FeBe3 (Pm-3m) was studied in r2SCAN meta-GGA, where its formation energy per atom equals -0.16 eV/atom.
Within r2SCAN+rVV10, BiSbS (P$\bar{3}$m1) is found to have a formation energy per atom of -0.22 eV/atom.
Within r2SCAN meta-GGA, In$_3$C$_2$ (P4/mmm) is found to have a formation energy per atom of 0.81 eV/atom.
Within r2SCAN meta-GGA, NaRh2NbO6 (R-3) is found to have a formation energy per atom of -1.70 eV/atom.
Within r2SCANh, NaScGaZr2N5 (P3m1) is found to have a formation energy per atom of -1.50 eV/atom.
Be$_2$B$_6$O$_{11}$ (P$\bar{1}$) was studied in r2SCAN meta-GGA, where its formation energy per atom equals -2.63 eV/atom.
Rh$_3$Si$_5$ (C2/m) (without spin polarization) was studied in r2SCAN meta-GGA, where its formation energy per atom equals -0.56 eV/atom.
Within r2SCAN+rVV10, molybdenum monosulfide (Pnma) is found to have a formation energy per atom of -0.73 eV/atom.